Computed values

Within r²SCAN, InGaZnO4:Hf (R3m) at a doping concentration of 4.9×10²⁰ cm⁻³ (4% of Zn replaced) (Ga and Zn on separate crystal planes, periodically arranged neutral dopants, cell fixed to the undoped r2SCAN one, spin-orbit interaction omitted) (remark: not checked against measurements) is found to have a mean energy of the Hf d level in the conduction band relative to the VBM of 5.20 eV, an onset of the Hf d band within the conduction band, measured from the valence band top of 5.18 eV, an E_top − E_VBM for the Hf d level in the conduction band of 5.25 eV, a Hf d-level filling in the conduction band of 0.0 % and a fraction of the conduction-band Hf d level localized on Hf of 42 %.